Relaxed structures from a DFT study of these cases:
- an O vacancy with added S near the interface of HfO2/SiO2 on Si0.75Ge0.25(001) strained to Si
- an O vacancy near the interface of HfO2/SiO2 on Si0.75Ge0.25(001) strained to Si

They can include metastable forms and reference structures, such as a clean host or a free molecule. Learned potentials proposed many of the starting structures, and made any amorphous part.

A periodic cell (Ge22H4Hf33O129SSi100), relaxed in r2SCAN:
289
Lattice="10.8885 0 0 0 10.8885 0 1.0626 -0.3853 38.1647" pbc="T T T"
O 2.833 2.766 0.076
O 8.3 8.134 0.122
Si 4.041 3.861 0.218
Si 9.467 9.268 0.195
Si 1.588 1.745 0.323
Si 1.989 7.051 0.292
Si 4.056 9.383 0.251
Si 7.197 6.976 0.393
Si 7.496 1.797 0.48
Si 9.134 3.565 0.467
Ge 2.82 0.049 1.518
Si 0.234 8.133 1.484
Si 8.507 0.048 1.625
Si 5.669 2.771 1.593
Si 3.064 5.503 1.63
Ge 5.573 8.178 1.603
Ge 0.055 2.751 1.749
Ge 8.297 5.382 1.713
Si 4.283 1.369 2.911
Si 9.799 6.783 2.936
Si 1.51 9.519 2.946
Ge 7.001 9.61 2.941
Ge 1.544 4.208 2.973
Si 6.907 4.089 3.113
Si 4.327 6.808 3.091
Si 9.756 1.292 3.158
Si 5.597 0.036 4.343
Ge 2.917 2.729 4.322
Si 2.898 8.197 4.343
Ge 8.385 8.152 4.306
Si 8.332 2.71 4.404
Si 0.188 5.501 4.406
Si 0.248 10.838 4.443
Si 5.642 5.472 4.487
Si 6.956 1.363 5.72
Si 4.242 4.1 5.742
Si 9.723 4.092 5.749
Si 1.55 6.848 5.72
Si 4.269 9.547 5.737
Si 9.716 9.512 5.727
Si 1.576 1.364 5.77
Si 7.035 6.829 5.791
Si 2.948 0.04 7.132
Ge 8.336 -0.006 7.091
Ge 5.587 2.712 7.102
Si 11.085 2.726 7.122
Ge 2.892 5.473 7.115
Si 8.396 5.465 7.137
Ge 11.035 8.138 7.117
Si 5.649 8.195 7.123
Si 9.716 1.359 8.474
Si 1.535 4.098 8.505
Ge 6.979 4.108 8.492
Si 4.312 6.809 8.483
Si 6.987 9.542 8.525
Ge 1.528 9.56 8.477
Si 4.271 1.373 8.551
Si 9.704 6.795 8.561
Si 5.669 0.039 9.9
Si 11.008 -0.009 9.859
Ge 8.33 2.676 9.892
Si 2.93 2.791 9.873
Si 11.088 5.441 9.896
Si 5.615 5.457 9.892
Ge 2.935 8.167 9.853
Si 8.331 8.18 9.896
Si 1.52 1.384 11.08
Si 9.681 4.096 11.2
Si 1.585 6.793 11.248
Si 6.948 6.827 11.235
Si 4.298 9.567 11.191
Si 4.307 4.111 11.325
Si 9.664 9.535 11.301
Si 6.979 1.349 11.38
Ge 2.927 0.109 12.463
Ge 11.006 2.636 12.479
Ge 8.335 5.469 12.6
Ge 5.55 8.167 12.628
Si 11.124 8.179 12.564
Si 2.973 5.525 12.669
Si 8.296 -0.051 12.768
Si 5.664 2.765 12.767
Ge 1.587 3.994 13.788
Si 1.602 9.6 13.824
Si 9.905 6.704 13.896
Si 4.264 1.335 14.031
Si 9.713 1.323 14.02
Si 7.009 4.182 14.153
Si 4.207 6.906 14.181
Ge 6.834 9.506 14.202
O 9.155 7.495 15.133
Si 0.493 0.197 15.239
Si 2.628 2.478 15.187
Si 10.997 5.121 15.157
Si 8.704 2.984 15.304
Si 3.165 8.761 15.336
Si 5.989 5.961 15.42
Si 4.955 10.418 15.352
Si 7.631 7.77 15.635
O 1.539 1.372 15.708
O 9.845 4.087 15.769
H 0.817 5.806 16.261
O 3.046 3.336 16.503
O 8.187 2.203 16.646
O 11.083 10.282 16.639
H 5.299 -0.065 16.745
O 2.34 8.651 16.79
O 5.389 5.598 16.914
Si 1.144 9.4 17.628
S 7.873 8.296 17.693
Si 2.628 3.432 18.064
O 6.51 3.545 18.057
Si 7.896 2.708 18.158
O 1.106 4.035 18.23
O 10.022 5.926 18.16
Si 5.412 4.714 18.26
O 11.031 8.323 18.314
Si 9.673 7.466 18.525
O 9.265 3.467 18.634
O 2.71 1.95 18.692
O 3.885 4.292 18.668
Si 10.523 4.505 18.806
O 1.852 10.319 18.765
O 7.525 1.488 19.132
O 6.01 5.562 19.503
Si 2.061 0.803 19.616
O 0.589 1.372 20.035
O 9.166 7.57 20.071
O 6.763 10.06 20.209
Si 7.599 0.556 20.444
O 10.724 4.741 20.386
O 9.196 0.279 20.664
O 2.949 0.574 20.946
Si 6.42 5.165 21.017
Si 10.47 1.065 21.238
O 7.873 4.533 21.305
Hf 6.049 8.76 21.491
O 5.296 4.139 21.614
Si 9.253 7.961 21.619
O 6.415 6.625 21.739
O 7.103 1.242 21.815
O 3.253 5.752 21.839
Hf 9.762 4.463 22.026
O 4.191 8.203 22.047
O 10.322 9.034 21.959
O 10.078 2.424 22.109
O 2.853 3.133 22.28
Si 3.888 4.353 22.349
O 1.579 7.734 22.312
O 7.86 8.509 22.345
O 11.222 0.333 22.48
O 9.426 6.567 22.478
Si 3.034 7.187 22.543
O 5.472 10.222 22.75
Hf 3.132 1.047 22.863
O 11.32 4.793 23.34
Hf 0.773 9.264 23.358
O 2.676 9.974 23.44
Hf 7.569 6.588 23.586
Hf 6.6 0.825 23.693
O 4.881 1.884 23.727
O 1.66 1.823 23.947
O 3.848 4.561 24.013
O 6.468 4.946 24.018
Hf 10.483 1.544 24.138
O 8.446 1.93 24.201
O 8.871 4.813 24.185
O 3.352 7.193 24.219
O 5.88 7.567 24.274
Hf 4.475 9.186 24.327
Hf 1.87 3.827 24.385
O 11.494 7.83 24.849
Hf 10.432 6.039 24.899
O 10.691 10.603 24.903
O 8.732 7.438 25.009
O 6.254 10.119 25.067
Hf 7.517 3.56 25.209
Hf 5.036 5.872 25.182
O 3.752 0.277 25.298
O 11.023 3.042 25.45
O 6.577 1.643 25.698
O 1.378 5.469 25.651
Hf 4.535 2.147 25.88
O 2.736 3.005 26.107
O 5.589 3.966 26.134
Hf 2.169 7.295 26.205
O 3.731 8.734 26.225
O 6.711 6.232 26.506
O 3.756 5.983 26.694
O 8.633 9.75 26.703
O 9.816 5.981 26.79
Hf 6.853 -0.269 26.928
O 1.484 0.748 27.043
Hf 8.31 7.559 26.988
Hf 10.549 10.403 26.971
O 8.006 3.723 27.098
O 1.298 9.096 27.063
Hf 3.045 10.441 27.113
O 9.944 1.428 27.216
Hf 0.958 2.686 27.352
O 4.704 0.896 27.552
O 6.514 8.799 27.734
Hf 6.519 4.885 28.079
O 9.98 7.918 28.22
O 1.958 6.88 28.262
O 7.28 1.11 28.36
O 10.402 3.884 28.381
O 2.244 3.77 28.514
Hf 8.892 2.466 28.561
O 4.906 3.67 28.671
Hf 3.395 5.444 28.687
O 8.037 6.136 28.731
Hf 9.971 5.822 28.928
O 5.234 6.376 29.023
O 10.633 10.311 29.047
O 2.782 9.684 29.074
Hf 0.841 8.481 29.166
Hf 5.604 1.86 29.371
O 0.929 1.838 29.527
O 7.306 3.432 29.581
Hf 5.772 8.309 29.564
O 5.425 10.46 29.837
O 3.737 1.48 30.077
O 11.082 6.898 30.297
Hf 2.363 2.938 30.382
O 9.283 1.849 30.457
O 7.39 8.17 30.535
O 2.91 5.087 30.569
Hf 3.63 10.341 30.71
Hf 10.903 0.458 30.765
O 9.537 4.636 30.903
O 4.42 8.445 31.074
O 0.898 9.33 31.071
O 5.851 2.475 31.411
Hf 7.927 3.21 31.57
O 1.948 0.823 31.773
O 1.051 3.654 31.827
Si 10.572 4.471 32.123
Si 7.708 8.368 32.107
O 7.066 4.9 32.227
O 3.494 3.344 32.251
Hf 11.157 7.83 32.314
O 2.387 7.181 32.433
O 9.165 7.802 32.38
O 9.878 0.064 32.454
O 7.46 9.917 32.474
Hf 2.506 5.151 32.633
Si 4.83 2.567 32.68
O 7.796 1.67 32.802
O 11.227 5.776 32.801
O 6.492 7.558 32.919
O 3.209 9.803 32.878
O 4.261 1.08 33.049
Si 8.402 0.211 33.088
O 4.715 5.908 33.108
Hf 4.049 7.916 33.132
Si 2.745 0.442 33.162
O 9.738 3.552 33.214
Si 6.365 5.904 33.245
O 5.44 3.291 34.009
O 11.194 8.698 34.097
O 1.915 0.75 34.473
O 2.426 5.154 34.595
O 8.247 0.025 34.711
O 7.177 5.802 34.656
Si 9.962 3.402 34.875
O 3.407 7.569 34.989
O 11.492 2.857 35.204
O 8.772 2.473 35.418
O 9.628 4.883 35.416
O 9.25 7.44 35.395
O 3.475 2.518 35.479
Si 5.102 2.772 35.532
Si 10.748 8.112 35.523
Si 1.942 1.941 35.582
Si 8.48 6.03 35.609
Si 2.425 6.41 35.608
Si 7.787 1.205 35.712
O 6.175 1.535 35.672
O 11.808 6.947 35.891
O 5.436 3.774 36.777
O 10.803 9.194 36.764
O 1.842 1.254 37.045
O 2.828 5.829 37.076
O 7.861 5.958 37.108
O 8.108 0.738 37.215
H 5.767 9.566 37.205
H 10.702 3.615 37.317
O 4 7.899 37.953

A periodic cell (Ge22H4Hf33O129SSi100, charge +2), relaxed in r2SCAN:
289
Lattice="10.8885 0 0 0 10.8885 0 1.0626 -0.3853 38.1647" pbc="T T T"
O 2.864 2.769 0.125
Si 4.068 3.869 0.195
O 8.34 8.137 0.174
Si 9.5 9.276 0.171
Si 1.609 1.755 0.304
Si 2.023 7.056 0.255
Si 4.103 9.396 0.253
Si 7.526 1.806 0.449
Si 7.232 6.977 0.378
Si 9.174 3.578 0.455
Ge 2.854 0.058 1.541
Si 0.277 8.146 1.488
Si 8.539 0.062 1.625
Si 5.708 2.783 1.598
Si 3.09 5.511 1.632
Ge 5.616 8.187 1.631
Ge 8.335 5.382 1.735
Ge 0.082 2.761 1.771
Si 4.324 1.382 2.913
Si 9.841 6.794 2.932
Ge 7.049 9.621 2.948
Ge 1.583 4.215 2.975
Si 1.544 9.524 2.959
Si 6.94 4.092 3.127
Si 4.356 6.81 3.095
Si 9.784 1.296 3.169
Si 5.64 0.047 4.377
Ge 2.961 2.739 4.363
Si 8.367 2.717 4.434
Si 0.219 5.505 4.438
Si 2.936 8.203 4.37
Ge 8.434 8.164 4.351
Si 0.283 -0.042 4.467
Si 5.672 5.476 4.511
Si 1.594 6.849 5.744
Si 1.613 1.368 5.795
Si 7.003 1.366 5.751
Si 4.288 4.107 5.781
Si 9.757 4.095 5.775
Si 7.065 6.834 5.809
Si 9.773 9.52 5.77
Si 4.312 9.55 5.758
Si 2.994 0.043 7.167
Ge 8.382 0.001 7.154
Si 0.236 2.733 7.164
Ge 5.638 2.715 7.164
Ge 2.928 5.477 7.179
Si 8.431 5.477 7.17
Ge 0.212 8.146 7.185
Si 5.686 8.199 7.168
Si 9.766 1.373 8.526
Ge 7.029 4.125 8.535
Si 4.348 6.822 8.539
Ge 1.607 9.567 8.54
Si 4.315 1.362 8.593
Si 1.565 4.096 8.557
Si 9.746 6.794 8.595
Si 7.032 9.532 8.568
Si 11.069 -0.001 9.926
Si 2.97 2.783 9.919
Si 5.714 0.022 9.956
Ge 8.386 2.706 9.969
Si 11.11 5.438 9.961
Si 5.658 5.466 9.961
Ge 2.998 8.177 9.978
Si 8.392 8.182 9.953
Si 1.584 1.381 11.152
Si 9.729 4.106 11.312
Si 1.577 6.803 11.313
Si 7.02 6.824 11.287
Si 4.415 9.546 11.32
Si 7.024 1.352 11.398
Si 4.334 4.104 11.362
Si 9.728 9.541 11.356
Ge 2.983 0.094 12.562
Ge 11.082 2.633 12.597
Si 2.985 5.527 12.69
Ge 8.345 5.474 12.737
Si 11.122 8.164 12.694
Si 8.37 -0.012 12.788
Si 5.686 2.732 12.786
Ge 5.745 8.165 12.797
Ge 1.59 4.075 13.892
Si 1.678 9.552 13.9
Si 4.327 1.326 14.112
Si 9.791 1.283 14.106
Si 9.774 6.834 14.098
Si 7 4.104 14.194
Si 4.245 6.883 14.172
Ge 7.11 9.543 14.351
Si 2.649 2.498 15.263
Si 10.953 5.198 15.275
Si 0.58 0.111 15.359
Si 8.727 2.95 15.364
Si 3.32 8.743 15.374
Si 5.119 10.406 15.426
Si 5.691 5.63 15.516
O 1.575 1.352 15.684
Si 8.455 7.981 15.694
O 9.85 4.076 15.793
H 0.85 5.807 16.363
O 2.981 3.277 16.623
O 8.155 2.185 16.673
S 6.935 6.899 16.659
H 5.364 -0.068 16.834
O 4.861 5.147 16.831
O 2.582 8.593 16.843
O 11.331 10.204 16.776
O 9.269 8.294 17.084
Si 1.416 9.307 17.754
O 6.373 3.46 18.026
O 10.052 5.944 18.11
Si 7.802 2.708 18.18
Si 2.499 3.333 18.174
O 0.981 3.934 18.232
Si 5.199 4.54 18.305
Si 9.927 7.539 18.39
O 0.521 8.182 18.484
O 9.136 3.534 18.623
O 2.612 1.844 18.737
Si 10.439 4.515 18.811
O 3.724 4.148 18.877
O 2.124 10.203 18.88
O 7.455 1.475 19.125
O 5.877 5.501 19.413
Si 2.081 0.7 19.73
O 9.061 7.774 19.756
O 11.431 1.129 20.034
O 6.621 10.062 20.127
Si 7.501 0.521 20.423
O 10.674 4.764 20.369
O 9.09 0.209 20.612
Si 6.352 5.164 20.941
O 2.944 0.572 21.071
Si 10.363 0.978 21.217
O 7.8 4.507 21.2
Si 9.192 7.987 21.373
Hf 5.965 8.79 21.47
O 5.259 4.134 21.588
O 6.36 6.647 21.616
O 7.042 1.205 21.799
O 3.233 5.741 21.816
O 10.36 8.942 21.753
O 10.022 2.394 22.012
Hf 9.679 4.435 21.991
O 4.116 8.218 22.019
O 9.294 6.562 22.197
O 7.839 8.557 22.177
O 2.83 3.126 22.337
O 1.524 7.674 22.318
Si 3.868 4.35 22.352
O 11.015 0.26 22.514
Si 2.992 7.168 22.523
O 5.369 10.269 22.736
Hf 3.142 1.024 22.989
O 11.267 4.789 23.289
Hf 0.679 9.216 23.297
Hf 7.564 6.627 23.461
O 2.567 9.936 23.457
Hf 6.561 0.839 23.696
O 4.895 1.961 23.754
O 1.566 1.798 23.899
O 3.823 4.593 24.006
O 6.453 5.003 23.96
Hf 10.416 1.524 24.119
O 8.391 1.978 24.142
O 8.84 4.849 24.076
O 3.334 7.196 24.198
O 5.865 7.608 24.161
Hf 1.827 3.816 24.325
Hf 4.421 9.179 24.282
O 11.439 7.81 24.825
Hf 10.413 6.012 24.878
O 8.711 7.429 24.921
O 10.619 10.59 24.898
O 6.203 10.133 25.049
Hf 5.026 5.917 25.127
O 3.701 0.334 25.207
Hf 7.486 3.597 25.156
O 10.978 3.067 25.414
O 1.365 5.466 25.612
O 6.575 1.658 25.704
Hf 4.534 2.196 25.891
O 2.702 2.997 26.051
O 5.578 4.005 26.074
Hf 2.141 7.301 26.16
O 3.703 8.758 26.183
O 6.683 6.262 26.468
O 3.746 6.008 26.657
O 8.589 9.748 26.669
O 9.767 5.972 26.75
Hf 6.806 -0.266 26.91
Hf 8.284 7.569 26.92
Hf 10.505 10.401 26.944
O 1.441 0.76 27.008
O 1.269 9.105 27.02
O 7.982 3.74 27.051
Hf 3.006 10.459 27.053
O 9.911 1.435 27.184
Hf 0.923 2.699 27.302
O 4.68 0.868 27.508
O 6.488 8.791 27.708
Hf 6.495 4.899 28.032
O 1.922 6.877 28.221
O 9.966 7.923 28.16
O 7.256 1.111 28.345
O 10.376 3.896 28.355
Hf 8.861 2.479 28.521
O 2.228 3.769 28.473
O 4.892 3.636 28.586
Hf 3.362 5.453 28.633
O 8.009 6.154 28.693
Hf 9.94 5.84 28.888
O 5.209 6.362 28.998
O 2.758 9.694 29.012
O 10.603 10.312 29.031
Hf 0.822 8.494 29.121
Hf 5.586 1.857 29.345
O 0.911 1.847 29.508
Hf 5.763 8.3 29.534
O 7.281 3.451 29.551
O 5.395 10.45 29.804
O 3.722 1.481 30.057
Hf 2.349 2.944 30.346
O 11.046 6.925 30.27
O 9.258 1.86 30.425
O 2.899 5.094 30.531
O 7.378 8.182 30.522
Hf 10.886 0.472 30.731
Hf 3.593 10.333 30.659
O 9.522 4.643 30.893
O 4.396 8.44 31.041
O 0.921 9.344 31.035
O 5.847 2.476 31.389
Hf 7.917 3.22 31.53
O 1.94 0.837 31.762
O 1.049 3.671 31.803
Si 10.569 4.485 32.101
Si 7.701 8.393 32.087
O 3.495 3.362 32.225
O 7.072 4.906 32.23
Hf 11.151 7.846 32.266
O 9.874 0.074 32.433
O 2.382 7.194 32.413
O 9.161 7.838 32.377
O 7.445 9.941 32.461
Hf 2.502 5.166 32.589
Si 4.825 2.581 32.656
O 7.803 1.7 32.804
O 11.222 5.794 32.774
O 6.492 7.575 32.909
O 3.216 9.82 32.857
Si 8.399 0.231 33.062
Si 2.748 0.456 33.138
O 4.257 1.109 33.069
O 4.718 5.922 33.095
Hf 4.051 7.933 33.089
O 9.76 3.564 33.214
Si 6.366 5.922 33.229
O 5.437 3.306 33.993
O 11.214 8.692 34.08
O 1.929 0.761 34.468
O 2.422 5.163 34.57
O 8.259 0.039 34.696
O 7.181 5.824 34.654
Si 9.978 3.416 34.858
O 3.417 7.587 34.974
O 11.503 2.87 35.228
O 8.799 2.487 35.438
O 9.638 4.889 35.427
O 9.266 7.451 35.415
O 3.488 2.531 35.512
Si 5.114 2.783 35.505
Si 10.771 8.111 35.496
Si 1.955 1.952 35.565
Si 8.491 6.04 35.587
Si 2.44 6.423 35.567
Si 7.805 1.221 35.686
O 6.194 1.558 35.679
O 11.83 6.961 35.915
O 5.448 3.782 36.772
O 10.817 9.2 36.756
O 1.858 1.268 37.049
O 2.864 5.844 37.052
O 7.883 5.969 37.109
O 8.119 0.746 37.206
H 5.819 9.588 37.218
H 10.771 3.667 37.333
O 4.055 7.905 37.977

A periodic cell (Ge22H4Hf33O129SSi100, charge +2), relaxed in HSE06:
289
Lattice="10.8885 0 0 0 10.8885 0 1.0626 -0.3853 38.1647" pbc="T T T"
O 2.848 2.804 0.107
Si 4.056 3.895 0.218
O 8.318 8.178 0.155
Si 9.487 9.306 0.198
Si 1.606 1.78 0.332
Si 2.012 7.102 0.29
Si 4.074 9.431 0.255
Si 7.216 7.018 0.4
Si 7.513 1.844 0.49
Si 9.147 3.61 0.481
Ge 2.843 0.095 1.533
Si 0.26 8.182 1.488
Si 8.534 0.097 1.623
Si 5.689 2.821 1.602
Si 3.09 5.553 1.625
Ge 5.59 8.225 1.608
Ge 8.318 5.43 1.73
Ge 0.072 2.797 1.754
Si 4.308 1.421 2.917
Si 9.827 6.837 2.94
Ge 7.023 9.667 2.934
Ge 1.565 4.265 2.966
Si 1.529 9.567 2.954
Si 6.923 4.139 3.123
Si 4.348 6.852 3.096
Si 9.776 1.338 3.164
Si 5.626 0.093 4.343
Ge 2.941 2.79 4.317
Si 2.924 8.25 4.343
Ge 8.415 8.219 4.298
Si 0.274 0.004 4.448
Si 8.357 2.764 4.403
Si 0.216 5.558 4.407
Si 5.665 5.527 4.497
Si 6.982 1.421 5.72
Si 4.263 4.155 5.748
Si 9.749 4.15 5.743
Si 1.579 6.905 5.722
Si 4.299 9.604 5.729
Si 9.742 9.576 5.735
Si 1.603 1.426 5.764
Si 7.067 6.898 5.776
Si 2.984 0.106 7.116
Ge 8.368 0.069 7.099
Si 0.228 2.79 7.114
Ge 5.614 2.768 7.105
Ge 2.918 5.535 7.125
Si 8.428 5.541 7.116
Ge 11.067 8.197 7.119
Si 5.685 8.261 7.11
Si 9.747 1.447 8.479
Si 1.554 4.156 8.51
Ge 7.003 4.199 8.465
Si 4.358 6.876 8.473
Ge 1.566 9.634 8.462
Si 7.014 9.608 8.519
Si 4.294 1.429 8.554
Si 9.736 6.85 8.559
Si 11.052 0.073 9.842
Ge 2.983 8.236 9.833
Si 5.702 0.102 9.9
Ge 8.376 2.818 9.876
Si 2.957 2.855 9.871
Si 5.646 5.523 9.891
Si 11.11 5.497 9.907
Si 8.366 8.247 9.879
Si 1.545 1.462 11.086
Si 1.642 6.847 11.213
Si 7.008 6.879 11.223
Si 4.324 9.635 11.199
Si 7.008 1.49 11.311
Si 4.33 4.178 11.321
Si 9.709 4.195 11.27
Si 9.724 9.594 11.259
Ge 2.95 0.181 12.467
Ge 11.042 2.703 12.514
Si 11.2 8.235 12.514
Si 8.392 0.13 12.621
Ge 5.568 8.16 12.611
Si 2.985 5.574 12.668
Ge 8.363 5.601 12.698
Si 5.686 2.845 12.759
Ge 1.579 4.094 13.849
Si 1.641 9.641 13.815
Si 9.991 6.867 13.946
Ge 6.77 9.853 13.938
Si 4.257 1.443 14.025
Si 9.746 1.375 14.05
Si 7.023 4.231 14.184
Si 4.219 6.944 14.197
O 9.368 7.988 15.063
Si 2.6 2.518 15.223
Si 10.965 5.205 15.23
Si 0.508 0.178 15.258
Si 8.707 3.022 15.334
Si 7.83 8.342 15.27
Si 3.23 8.816 15.304
Si 4.954 10.523 15.332
Si 5.737 5.749 15.547
O 1.534 1.372 15.689
O 9.823 4.145 15.8
H 0.817 5.816 16.355
O 8.175 2.214 16.649
O 3.014 3.25 16.605
H 5.43 -0.033 16.702
S 6.94 7.221 16.74
O 11.166 10.252 16.686
O 2.455 8.674 16.781
O 5.036 5.182 16.897
Si 1.269 9.383 17.631
O 6.485 3.444 18.144
Si 7.86 2.6 18.19
Si 2.606 3.221 18.163
O 10.151 5.754 18.215
O 1.083 3.803 18.337
Si 5.296 4.511 18.35
O 11.172 8.2 18.262
O 2.689 1.718 18.705
O 9.238 3.33 18.705
O 3.827 4.04 18.863
Si 10.535 4.273 18.921
Si 10.171 7.177 18.854
O 1.877 10.155 18.891
O 7.478 1.329 19.076
O 5.915 5.499 19.468
Si 2.053 0.657 19.732
O 9.116 7.582 19.94
O 0.57 1.222 20.089
O 6.701 9.94 20.156
Si 7.541 0.43 20.42
O 10.696 4.708 20.444
O 9.144 0.185 20.61
Si 6.385 5.146 20.995
O 2.927 0.48 21.055
O 7.829 4.486 21.239
Si 10.386 0.969 21.255
Hf 5.963 8.735 21.531
O 5.275 4.136 21.627
Si 9.195 7.947 21.579
O 6.429 6.623 21.675
O 7.063 1.109 21.79
O 3.199 5.687 21.849
O 10.382 8.907 21.792
O 4.117 8.13 21.893
O 10.019 2.36 22.067
Hf 9.674 4.378 22.092
O 2.87 3.068 22.336
O 1.538 7.656 22.319
O 7.851 8.532 22.302
Si 3.871 4.315 22.377
O 9.329 6.523 22.354
O 11.03 0.224 22.534
Si 3.005 7.142 22.521
O 5.358 10.211 22.774
Hf 3.155 0.981 22.973
O 11.267 4.737 23.338
Hf 0.721 9.192 23.347
O 2.607 9.889 23.466
Hf 7.551 6.589 23.575
Hf 6.581 0.787 23.71
O 4.901 1.886 23.759
O 1.588 1.758 23.899
O 3.822 4.551 24.026
O 6.455 4.957 24.002
O 8.843 4.793 24.137
Hf 10.44 1.478 24.174
O 8.404 1.922 24.168
O 3.358 7.193 24.19
O 5.855 7.577 24.199
Hf 1.837 3.772 24.375
Hf 4.428 9.175 24.377
O 11.462 7.777 24.846
Hf 10.418 5.984 24.926
O 10.655 10.545 24.929
O 8.73 7.397 24.984
O 6.225 10.109 25.078
O 3.712 0.27 25.244
Hf 7.475 3.543 25.208
Hf 5.017 5.864 25.17
O 11.008 3.009 25.446
O 1.374 5.436 25.632
O 6.575 1.625 25.706
Hf 4.533 2.137 25.902
O 2.713 2.952 26.075
O 5.566 3.955 26.1
Hf 2.145 7.264 26.214
O 3.703 8.721 26.241
O 6.693 6.219 26.48
O 3.743 5.979 26.682
O 8.601 9.726 26.705
O 9.796 5.952 26.794
O 1.452 0.723 27.038
Hf 8.297 7.542 26.987
Hf 10.516 10.375 26.998
Hf 6.821 10.598 26.956
O 7.979 3.71 27.084
O 1.277 9.072 27.061
Hf 3.004 10.424 27.126
O 9.92 1.408 27.214
Hf 0.936 2.661 27.369
O 4.689 0.847 27.524
O 6.506 8.768 27.738
Hf 6.511 4.881 28.08
O 9.972 7.898 28.203
O 1.941 6.853 28.251
O 7.259 1.1 28.364
O 10.383 3.869 28.377
O 2.247 3.738 28.502
Hf 8.872 2.453 28.566
O 4.911 3.64 28.637
Hf 3.383 5.42 28.685
O 8.021 6.143 28.714
Hf 9.956 5.81 28.941
O 5.222 6.353 29.016
O 2.76 9.681 29.066
O 10.616 10.287 29.058
Hf 0.829 8.467 29.17
Hf 5.597 1.849 29.388
O 0.919 1.825 29.525
O 7.302 3.434 29.58
Hf 5.771 8.292 29.578
O 5.408 10.441 29.815
O 3.733 1.47 30.07
O 11.067 6.891 30.29
O 9.269 1.838 30.448
Hf 2.351 2.925 30.391
O 2.896 5.06 30.556
O 7.387 8.182 30.55
Hf 3.621 10.332 30.709
Hf 10.892 0.446 30.775
O 9.544 4.624 30.912
O 4.41 8.444 31.067
O 0.89 9.32 31.067
O 5.852 2.468 31.411
Hf 7.928 3.211 31.583
O 1.946 0.817 31.772
O 1.056 3.649 31.835
Si 10.58 4.465 32.133
Si 7.716 8.373 32.119
O 3.502 3.346 32.241
O 7.07 4.895 32.25
Hf 11.161 7.826 32.328
O 2.4 7.176 32.433
O 9.172 7.806 32.379
O 9.876 0.07 32.46
O 7.468 9.917 32.499
Hf 2.516 5.152 32.643
Si 4.829 2.564 32.682
O 7.803 1.672 32.804
O 11.241 5.773 32.791
O 6.5 7.558 32.921
O 3.213 9.808 32.866
O 4.257 1.081 33.04
Si 8.405 0.216 33.105
O 4.728 5.917 33.12
Hf 4.059 7.918 33.139
Si 2.746 0.443 33.163
O 9.753 3.559 33.23
Si 6.377 5.909 33.262
O 5.435 3.285 34.009
O 11.199 8.697 34.102
O 1.925 0.762 34.476
O 2.432 5.181 34.6
O 8.255 0.043 34.727
O 7.192 5.821 34.67
Si 9.976 3.411 34.891
O 3.417 7.59 34.988
O 11.504 2.863 35.226
O 8.789 2.482 35.428
O 9.632 4.889 35.429
O 9.27 7.449 35.411
O 3.486 2.521 35.491
Si 5.109 2.776 35.537
Si 10.761 8.126 35.534
Si 1.954 1.945 35.592
Si 8.495 6.045 35.621
Si 2.438 6.435 35.613
Si 7.799 1.224 35.725
O 6.189 1.551 35.681
O 11.826 6.972 35.907
O 5.444 3.784 36.778
O 10.817 9.214 36.769
O 1.867 1.265 37.058
O 2.853 5.874 37.084
O 7.883 5.99 37.124
O 8.115 0.78 37.236
H 5.787 9.62 37.216
H 10.711 3.667 37.334
O 4.014 7.956 37.961
